| formula | space group | system | theory | remark | result |
|---|---|---|---|---|---|
| MoSi<sub>2</sub> | I4/mmm | unsupported nanowire of diameter 1.26 nm with its axis along [100], made, wire stoichiometry Mo<sub>10</sub>Si<sub>20</sub>, 30 atoms in the 1D unit cell | RPBE on rescaled r²SCAN geometries | not checked against measurements | excess energy over the bulk crystal (0 K) 0.577 eV/atom; excess energy per nominal surface area (0 K) 2.15 J/m² |
| Cl substituting for Co at the coincidence interface of Si-terminated CoSi2(111) with Ti(0001) | - | lowest-energy site, 1 solute per 0.86 nm², 7:12 coincidence of surface cells, 10.9° rotation, Ti strained -2.2% and -2.2% | r2SCAN | an idealized interface, with no sites tried inside the Ti; the partner has distorted; a lower, rearranged form isn't counted; the host has moments that may be an artifact; the interface was relaxed in a higher electronic state | shortest Cl-Ti distance from the solute 2.31 Å; shortest Cl-Si distance from the solute 2.65 Å; Bader charge of the Cl solute -0.89 e; Hirshfeld magnetic moment of the Cl solute 0.00 μB; Voronoi volume of the Cl solute 15.2 Å³ |
| reaction CF<sub>2</sub>ClBr(g) + e⁻ → CF<sub>2</sub>Cl⁺(g) + Br⁻(g) + e⁻ | - | - | B2GP-PLYP-D3(BJ)//ωB97X-D3(BJ) | not checked against measurements | thermochemical threshold energy at 0 K 7.92 eV |
| hydrogenated amorphous silicon carbonitride (SiCN:H) with 21% H (modelled as Si46N32C26H28) | - | reaction Si-C + HF → Si-F + H-C of one molecule with one Si-C bond, mean over 3 typical bonds | rev-vdW-DF2 on r²SCAN+rVV10 geometries | barely checked against measurements; the glass is a bond-switching model; this glass's gap and easiest reactions may be those of defects; probably about 0.2 eV too low, to judge by coupled cluster on molecules; many such bonds gave no path | transition-state energy (relative to the free gas and the empty glass) 1.05 eV; activation barrier (from the molecule's lowest state beside the bond) 1.13 eV |
| monoclinic HfO<sub>2</sub> | P2<sub>1</sub>/c | Mo<sub>Hf</sub>, spin-polarized, total moment 2 μB at charge state 0 and 3 μB at charge state -1 | r2SCAN | the host also self-traps holes; such barriers missed their lab check, and real ones can be far lower | Marcus capture barrier (hole capture at charge -1) 0.82 eV |
| interstitial H near the a-SiO<sub>2</sub>/a-InGaZnO<sub>4</sub> interface (model 2) | - | 3.5 Å inside a-InGaZnO<sub>4</sub> from interface 2, coordinated by 1 O (q = +1) or by 1 Ga and 1 In (q = -1) | r2SCAN | one site in one model; one charge is only metastable; a charge may be bound only by the small cell; its depth differs with its charge; the same calculation in HSE06 missed its lab check | transition level above valence band of amorphous InGaZnO4 (+1/0) 5.07 eV |
| amorphous organosilicate dielectric (SiCOH) averaging 0.33 methyl groups per silicon atom (simulated as Si<sub>30</sub>C<sub>10</sub>O<sub>55</sub>H<sub>30</sub>) | - | reaction Si-CH3 + H2O → Si-OH + CH4 of one molecule with one Si-CH3 bond, at one 1.83 Å bond picked as typical, with the attacked Si bonded to O at 1.61, O at 1.63, O at 1.65 and C at 1.83 Å, and the leaving C to 3 H and 1 Si at angles of 110°, 111° and 112° to the bond | rev-vdW-DF2 on r²SCAN+rVV10 geometries | barely checked against measurements; the glass is a bond-switching model; probably about 0.2 eV too low, to judge by coupled cluster on molecules | transition-state energy (relative to the free gas and the empty glass) 1.82 eV; activation barrier (from the molecule's lowest state beside the bond) 2.24 eV |
| underdense amorphous InGaZnO<sub>4</sub> of density 5.24 g/cm³ | - | Zn atom (bonded to 3 O and 1 H; to 4 O without the defect; 1.80 Å from the defect) at interstitial H (charge -1; as H on metal; nearest metals Zn at 1.6 Å, Zn at 1.8 Å, Zn at 3.3 Å, Ga at 3.4 Å and Ga at 3.7 Å) | r2SCAN | such values missed their lab check; a learned potential made the glass; usually not the lowest form at this charge | quadrupole coupling C_Q of ⁶⁷Zn -23.4 MHz; field-gradient asymmetry η 0.53 |
| SiF<sub>4</sub> on hydroxylated monoclinic ZrO<sub>2</sub>(-111) with 4.5 bridging OH per nm² | - | associative (non-dissociative) adsorption at 0.75 nm⁻² | r²SCAN+rVV10 | a bond of the surface opens | net Bader charge on the adsorbate -0.04 e; vacuum level shift on adsorption 0.86 eV |
| gas-phase dissociative electron attachment e⁻ + TiCl(OMe)2 → Ti(OMe)2⁻ + Cl | - | - | r²SCAN-D4//ωB97X-D3(BJ) | not checked against measurements | thermochemical threshold energy at 0 K 4.68 eV |
| the reaction OH* → H* + O* on Mo(321) | - | - | harmonic transition-state theory on RPBE//rev-vdW-DF2 | - | log10 of the forward rate constant in s⁻¹ (200 °C) 3.6; log10 of the forward rate constant in s⁻¹ (300 °C) 5.2; log10 of the forward rate constant in s⁻¹ (400 °C) 6.3; log10 of the backward rate constant in s⁻¹ (300 °C, per site at unit coverages) -1.2 |
| bulk GaAs (F-43m) in which 3.7% of the gallium sites are occupied by germanium (impurity density 8.1×10²⁰ cm⁻³) | - | neutral dopants on a regular lattice, r2SCAN cell of the dopant-free crystal, SOC off | HSE06 on r²SCAN geometries | not checked against measurements | calculated band gap of the undoped host 1.318 eV |
| c-Si | - | Se<sub>Si</sub>-N<sub>i</sub> pair, charge +1, Cs symmetry, local vibrational mode: the 2nd highest of 3 | RPBE at r²SCAN's lattice | - | harmonic wavenumber (64-site cell, one k-point) 669 cm-1 |
| EtSH adsorbed on amorphous SiO2 with 4.1 OH per nm² | - | coverage 0.69 per nm², intact | rev-vdW-DF2//r²SCAN+rVV10 | the same calculation in r2SCAN+rVV10 missed its lab check; one small patch, and a learned potential made the glass; the surface is metastable, as it has a lower form | adsorption energy (negative if bound) -0.71 eV |
| diamond-cubic Ge | Fd-3m | interstitial Mg, charge +2 | PBEsol | the host's gap nearly or wholly closes in this functional | stretching force constant between Mg and Ge (the 4 nearest Ge) 3.8 eV/Å²; stretching force constant between Mg and Ge (the 5th to 10th nearest Ge) 1.6 eV/Å² |
| rhombohedral YOF | - | P<sub>Y</sub>, atoms exchanged with reservoirs of the pure elements | r²SCAN with HSE06 band edges | not checked against measurements | formation energy with Fermi level in mid gap 5.75 eV; most stable charge with Fermi level in mid gap 2 e |
| H transfer to the surface, AlH<sub>2</sub>(N(CH<sub>3</sub>)<sub>3</sub>)* → AlH(N(CH<sub>3</sub>)<sub>3</sub>)* + H*, on Al/Rh-terminated RhAl(110) | - | - | rev-vdW-DF2 | - | Al-H distance in the transition state (breaking bond) 2.63 Å; magnitude of the transition state's imaginary frequency (rigid slab) 340 cm-1; net Bader charge on the adsorbate in the transition state 0.92 e; zero-point correction to the forward barrier -0.05 eV |
| dissociation of adsorbed CH<sub>2</sub>CCHC into adsorbed CHCCHC and H on Ru(0001) | - | - | rev-vdW-DF2 | - | C-H distance in the transition state (breaking bond) 1.51 Å; magnitude of the transition state's imaginary frequency (rigid slab) 830 cm-1; net Bader charge on the adsorbate in the transition state -0.92 e; zero-point correction to the forward barrier -0.14 eV |
| cubic Y2O3 | Ia-3 | Se on O's site | G0W0 from r²SCAN + r²SCAN relaxation energies | an unsure finite-size correction; the carriers may be the host's own; a charge may not be stable; the host's gap may be too narrow; not converged with the cell's size; not checked against measurements | transition level above valence band (+6/+4) 0.55 eV |
| CH<sub>2</sub>NH on the (0001) surface of cobalt | - | - | r²SCAN+rVV10//rev-vdW-DF2 | the same calculation in rev-vdW-DF2 missed its lab check on binding energies | harmonic free energy of adsorption at 10 Pa (200 °C) -0.41 eV; harmonic free energy of adsorption at 10 Pa (300 °C) -0.14 eV; harmonic free energy of adsorption at 10 Pa (400 °C) 0.13 eV |
| Sn<sub>2</sub>Y | Cmcm | structure optimized with r2SCAN, axes chosen so that b > a > c | r²SCAN with spin–orbit coupling | - | ballistic conductance per area (across the (111) plane) 0.475 ×10¹⁵ S/m² |
| bare TiN(100) slab | - | reaction AlHMe2 → C2H6Al* + H* (by C-H scission, with the H going to the surface's N; AlHMe2 = hydridodimethylaluminium), cell footprint 1.16 nm², gas pressure set to 10 Pa | transition-state theory on rev-vdW-DF2//r²SCAN+rVV10 | this method missed its lab check on sticking probabilities; the product can fall back, so it assumes a further step that takes 1 s; with estimated vibrations | log10 of the net rate per site in s⁻¹, ignoring competing reactions (150 °C) -16.6; log10 of the net rate per site in s⁻¹, ignoring competing reactions (250 °C) -13.6; log10 of the net rate per site in s⁻¹, ignoring competing reactions (350 °C) -11.5; log10 of the net rate per site in s⁻¹, ignoring competing reactions (450 °C) -10.3 |
| gas-phase reaction AlH2(CH3) → Al(CH3) + H2 | - | - | transition-state theory on r²SCAN-D4//PBE0-D3(BJ) with Lindemann falloff | the same calculation in ωB97M-V missed its lab check on main-group rates | log10 of the rate constant in s⁻¹ (300 °C, in 100 Pa of N2) -11.2 |
| face-centered cubic Ir | - | Sc<sub>Ir</sub> | PBEsol | this method missed its lab check | isotropic principal value of the elastic dipole (positive if it expands the crystal) 6.5 eV |
| bare W(110) | - | reaction iPrOH → C3H7O* + H* (by C-H scission; iPrOH = isopropanol), 1.13 nm² cell, gas at 10 Pa | transition-state theory on optB88-vdW//r²SCAN+rVV10 | r2SCAN+rVV10 missed its lab check on sticking probabilities; a lower path may exist; assumes that the H is carried off; with estimated vibrations | log10 of the net rate per site in s⁻¹, ignoring competing reactions (150 °C) 4.4; log10 of the net rate per site in s⁻¹, ignoring competing reactions (250 °C) 4.0; log10 of the net rate per site in s⁻¹, ignoring competing reactions (350 °C) 3.5; log10 of the net rate per site in s⁻¹, ignoring competing reactions (450 °C) 3.1 |
| clean Si(001)-2x1, one subsurface Ge just under the site | - | reaction SiH4(g) → SiH3* + H* (dissociative adsorption) at the two atoms of one dimer (bare Si and bare Si), 2.36 nm² supercell | r²SCAN+rVV10 | - | zero-point correction to the activation barrier (from the adsorbed state) -0.02 eV; zero-point correction to the transition-state energy (relative to the separated reactants) 0.02 eV; zero-point correction to the adsorption energy before reaction 0.04 eV; zero-point correction to the reaction energy (from the separated reactants to the product) 0.06 eV |
| an extra K atom in hydrogenated amorphous silicon, with 10% H | - | Fermi level at mid-gap | HSE06 on r²SCAN geometries | not checked against measurements; a learned potential made the glass | most stable charge state 1 e |
| gaseous Zn(EtCp)2 | - | name: bis(ethylcyclopentadienyl)zinc | ωB97M-V//ωB97X-D3(BJ) | - | Zn 4s share of the extra electron's orbital in the rearranged anion 55 %; C 2p share of the extra electron's orbital in the rearranged anion 26 %; share of the extra electron's orbital in the rearranged anion that lies outside the free atoms' occupied shells 17 %; root-mean-square radius of the extra electron's orbital in the rearranged anion 2.3 Å |
| CaAl<sub>2</sub> | Fd-3m | at stoichiometry | PBEsol + transition-state theory with r²SCAN vibrations | the same calculation in r2SCAN missed its lab check on diffusion in compounds; a lower path may exist | Arrhenius activation energy at 300 °C of the net-transport (not tracer) diffusivity of whole formula units 2.34 eV; log10 of the net-transport (not tracer) diffusivity of whole formula units in cm²/s at 100 °C -32.9; log10 of the net-transport (not tracer) diffusivity of whole formula units in cm²/s at 300 °C -22.0; log10 of the net-transport (not tracer) diffusivity of whole formula units in cm²/s at 400 °C -18.9 |
| Σ79 (11 1 6)[11-2] symmetric tilt grain boundary in bcc Ta | - | - | RPBE | not checked against measurements | work of separation 3.36 J/m² |
| dissociation of CH<sub>2</sub>F⁻ into CHF and H⁻ in the gas phase | - | - | ωB97M-V//ωB97X-D3(BJ) | not checked against measurements | dissociation energy at 0 K 3.44 eV |
| Al on Sn's site in free-standing monolayer 1T-SnS2 | - | - | rev-vdW-DF2 | a carrier spreads over the cell; one charge is never the lowest in HSE06 (negative U); its spin or shape changed in this method; such values missed their lab check | transition level above valence band (+1/0) 0.67 eV; transition level below conduction band (+1/0) 0.82 eV; transition level relative to the vacuum level (+1/0) -6.28 eV; transition level above valence band (0/-1) 0.39 eV; transition level below conduction band (0/-1) 1.09 eV; transition level relative to the vacuum level (0/-1) -6.55 eV |